Q: What does r2SCAN+rVV10 give for magnesium- and hafnium-codoped wurtzite GaN, with 25% and 25% of cation sites occupied, respectively (σ = 0, single SQS configuration, Ga24Mg12Hf12N48)?
A: The effective coordination number of N is 3.9 and the mean bond length of N is 2.006 Å.

Q: What does r2SCAN+rVV10 give for wurtzite AlN with Zn on 12.5% of the cation sites and Zr on 12.5% of the cation sites (stress-free, one quasi-random Al36Zn6Zr6N48 cell)?
A: The effective coordination number of N is 3.8 and the mean bond length of N is 1.924 Å.

Task: estimate the r2SCAN+rVV10 result for strontium- and titanium-codoped wurtzite AlN, with 12.5% and 12.5% of cation sites occupied, respectively (σ = 0, single SQS configuration, Al36Sr6Ti6N48).
Answer: effective coordination number of N 3.5 and mean bond length of N 1.911 Å

Q: What does r2SCAN+rVV10 give for layered hexagonal Al0.67Sc0.33N doped with 16.7 cat% B, held flat (lattice-matched in plane to wurtzite (0001), biaxially strained by +1%, one SQS supercell (Al24Sc16B8N48))?
A: The effective coordination number of N is 2.5 and the mean bond length of N is 1.736 Å.

Task: estimate the r2SCAN+rVV10 result for layered hexagonal Al0.83Sc0.17N doped with 16.7 cat% In, held flat (σ = 0, single SQS configuration, Al32Sc8In8N48).
Answer: effective coordination number of N 4.3 and mean bond length of N 2.011 Å

Q: What does r2SCAN+rVV10 give for antipolar HfO2 (orthorhombic, Pbca, No. 61) with site occupancies of 12.5% Nb (cation) and 6.25% N (anion) (σ = 0, single SQS configuration, Hf28Nb4O60N4)?
A: The effective coordination number of N is 3.3 and the mean bond length of N is 2.056 Å.

Task: estimate the r2SCAN+rVV10 result for Al0.67Sc0.33N:Ca (layered hexagonal, planarity enforced, Ca = 18.8% of cations, compensating V_N = 6.25% of N sites) (σ = 0, single SQS configuration, Al23Sc16Ca9N45).
Answer: effective coordination number of N 3.9 and mean bond length of N 2.031 Å

Q: What does r2SCAN+rVV10 give for sphalerite-type Al0.67Sc0.33N with La occupying 2.08% of the cation sublattice (σ = 0, single SQS configuration, Al31Sc16LaN48)?
A: The effective coordination number of N is 3.8 and the mean bond length of N is 1.956 Å.